Calculated properties

Crystal & Symmetry & lab value & Method & E_form [eV atom⁻¹] \\
\hline
LiHSe & Ama2 & - & r2SCAN+rVV10 & -0.7 \\
Ag2InBSe4 & I-4 & - & r2SCANh & -0.4 \\
LaNI & C2/m, No. 12 & - & r2SCAN+rVV10 & -1.6 \\
Eu2Si & Pnma, No. 62 & - & r²SCAN & -0.5 \\
ZnCdCl4 & I-4, No. 82 & - & r2SCAN+rVV10 & -1.4 \\
CrBa4O5 & Cmcm, No. 63 & - & r2SCAN+U & -2.7 \\
Li7N2Cl & C2/c, No. 15 & - & r²SCAN & -0.7 \\
In3Au5Ag2Pt2 & P4/mmm, No. 123 & - & r²SCAN & -0.2 \\
MnNiSe2 & R3m, No. 160 & - & r²SCAN & -0.5 \\
Re2I3Cl5 & P2/c, No. 13 & - & r2SCAN+rVV10 & -0.6 \\
Cr3Fe2O8 & P4332, No. 212 & - & r2SCAN+U & -2.0 \\
NbTbKRbO5 & P4/nmm, No. 129 & - & r²SCAN & -2.9 \\
SnHgBa & P63/mmc, No. 194 & - & r²SCAN & -0.7 \\
YLuLi2O4 & Pmc21, No. 26 & - & HSE & -3.0 \\
Al4Zr3Hf3 & Cmmm, No. 65 & - & r²SCAN & -0.4 \\
MgBe3S4 & I-42m & - & r2SCAN+rVV10 & -1.3 \\
GaBeSc & P63/mmc, No. 194 & - & r²SCAN & -0.5 \\
pyrochlore V2Lu2O7 & Fd-3m, No. 227 & - & r²SCAN & -3.2 \\
MnAg2TeO6 & Imm2, No. 44 & - & GGA-PBE & -0.8 \\
silicon-III & - & - & r²SCAN & 0.2 \\
PdGeS & Pmn21 & - & r2SCAN+rVV10 & -0.5 \\
WNa2F6 & I4/mmm, No. 139 & - & r²SCAN & -2.7 \\
Ti4MoCu & P4/mmm & - & r²SCAN & 0.0 \\
SnAuLa & P-6m2, No. 187 & - & r²SCAN & -0.9 \\
Ag2NiO2 & C2/m & - & r²SCAN & -0.6 \\
BeSiF6 & R-3 & - & r²SCAN & -3.3 \\
MnPaSi2 & Cmcm, No. 63 & - & r²SCAN & -0.5 \\
InGeTe3 & P-31m & - & r2SCAN+rVV10 & -0.3 \\
CrScF5 & C2/m, No. 12 & - & GGA-PBEsol & -3.2 \\
VO2(M1) & P21/c & formation enthalpy = -342 kcal/mol for V2O4 (298 K) & HSE & -2.6 \\
rhombohedral barium bismuthate & - & - & r2SCAN+rVV10 & -2.1 \\
Be3CuFe2 & C2/m, No. 12 & - & r²SCAN & 0.0 \\